When Au substituting for Pt (next to 8 Co and 4 Mn) in Mn3Co3Pt2 in P4mm (12.5% Au) is calculated with GGA-PBE (remark: not the ground state), the electronic density of states near the Fermi level (within about 0.4 eV) is 1.057 states/eV per atom, the spin polarization near the Fermi level is -32.52 %, the net spin magnetic moment per cell is 66.25 μB and the largest local spin magnetic moment μ_spin is 3.519 μB. We ran GGA-PBEsol on neutral V_Hf in HfTaC₂ in P4/mmm, no. 123 (calculated in a cell of 32 atoms) and found that its electronic density of states near the Fermi level (within about 0.4 eV) is 0.250 states/eV per atom. We ran TPSS on InBNSb in P3m1, no. 156 and found that its electronic density of states near the Fermi level (within about 0.4 eV) is 0.148 states/eV per atom. When P_S (site 2 of 4) in NbW₂SnS₈ in P6̄m2, no. 187 (substituted fraction x = 1/24) is calculated with LDA, the electronic density of states near the Fermi level (within about 0.4 eV) is 0.267 states/eV per atom. When Li₂RhPtGa₄ in R3̄m, no. 166 (+2% biaxial strain in the (0001) plane ({111} of the parent cubic lattice)) is calculated with GGA-PBEsol, the electronic density of states near the Fermi level (within about 0.4 eV) is 0.333 states/eV per atom. When Th₂AsPTe₂ in P4̄m2, no. 115 is calculated with GGA-PBEsol, the electronic density of states near the Fermi level (within about 0.4 eV) is 0.283 states/eV per atom, the VRH shear modulus G is 40.12 GPa, the Hill-averaged Young's modulus is 104.1 GPa, the ΔE_mix vs. P4/nmm ThAsTe and P4/nmm ThPTe is 5.798 meV atom⁻¹, the ν (Hill average) is 0.298 and the polycrystalline longitudinal elastic wave velocity vl is 3.974 km/s. We ran r²SCAN on a two-dimensional crystal of Ta₂Pt₂S₆TeSe and found that its electronic density of states near the Fermi level (within about 0.4 eV) is 0.416 states/eV per atom. When CuGaS₂ in Cm, no. 8 (with -1% equibiaxial strain applied parallel to (101̄0)) is calculated with r²SCAN, the electronic density of states near the Fermi level (within about 0.4 eV) is 0.109 states/eV per atom.